| crystal | space group | case | functional | result |
|---|---|---|---|---|
| Ta4MnFe3 | P4/mmm | - | DFT (r2SCAN) | absorption cross section per unit volume of a small sphere in water from 400 to 700 nm 9.2 μm²/μm³; absorption cross section per unit volume of a small sphere in water from 700 to 1350 nm 4.2 μm²/μm³ |
| CdMnPtO₆ | P3̄1c, no. 163 | - | DFT (r2SCAN) | local magnetic moment on Mn 2.41 Bohr magnetons; local magnetic moment on Pt -0.44 Bohr magnetons; local magnetic moment on O -0.18 Bohr magnetons |
| La₃PrZr₄O₁₄ | R3̄m, no. 166 | - | r2SCAN shifted to the HSE06 gap | long-wavelength index of refraction 2.03; high-frequency relative permittivity 4.12; n at 589 nm 2.07; Δn (long-wavelength limit) 0.000; optical birefringence at 589 nm 0.000; Abbe's number 40 |
| NH₄BH₄ | Pma2, no. 28 | - | r2SCAN+rVV10 | electron effective mass for density of states calculations 0.55 m0; Nc at 300 K 1e+19 per cm³; energy separation between the two lowest conduction bands 1.53 eV; hole effective mass mh* 1.5 m0; DOS effective mass m*_DOS (holes) 5.3 m0; valence-band effective DOS at 300 K 3.1e+20 per cm³ |
| KBa₂NpS₅ | Immm, no. 71 | 237Np Mössbauer spectrum | r2SCAN+rVV10 | Np Mössbauer isomer shift with respect to NpAl₂ -23 mm/s |
| Ag₂Be₂F₇ | C2/m, no. 12 | - | r2SCAN shifted to the HSE06 gap | refractive index nb at 589 nm 0.32; n (λ = 589 nm, E at 33° to a) 1.46; refractive index (589 nm, 48° from c) 1.60 |
| BiReO₄ | Cmcm, no. 63 | - | DFT (r2SCAN) | absorption cross section per unit volume of a small sphere in water from 400 to 700 nm 23 μm²/μm³; absorption cross section per unit volume of a small sphere in water from 700 to 1350 nm 16 μm²/μm³ |
| Li₂CaCeCl₈ | P1̄, no. 2 | - | r2SCAN+rVV10 | formation energy per atom -2.32 eV per atom |